Ni2Te3Se (space group C2/m) by r2SCAN+rVV10 → hyperbolic bandwidth 0.00 eV, average interband ε₂ between 800 and 2500 nm 43
BaSrRu2Ge2 (space group No. 99) by DFT-r2SCAN → Drude plasma energy ħΩ_p 1.37 eV, root-mean-square Fermi velocity 2.17 ×10⁵ m/s, ρ0λ product 59.8 ×10⁻¹⁶ Ω m², ωp,min 1.30 eV, ωp,max 1.50 eV, ρλ product along the best axis 50.7 ×10⁻¹⁶ Ω m²
Y4TiIr5 (space group P4/mmm) by DFT-r2SCAN → volume per atom 18.8 Å^3/atom
K2CeTe3O12 (space group No. 166) by DFT-HSE06 → calculated direct band gap 3.48 eV, calculated fundamental gap including spin–orbit effects 3.45 eV, calculated smallest direct gap including spin–orbit coupling (SOC) 3.45 eV
TaMo2Si6 (space group No. 21) by DFT-r2SCAN → volume per atom 13.7 Å^3/atom
Zr2TiTe4 (space group No. 12) by r2SCAN+rVV10 → Bader partial charge averaged over Zr sites 1.54 e, Bader partial charge averaged over Ti sites 1.29 e, Bader partial charge averaged over Te sites -1.09 e
CaSc2Zn3 (space group No. 123) by DFT-r2SCAN → worst-axis ρ0λ 23.3 ×10⁻¹⁶ Ω m²
Rb2ZnSi2O6 (space group No. 20) by DFT-r2SCAN → calculated VBM–CBM gap 4.69 eV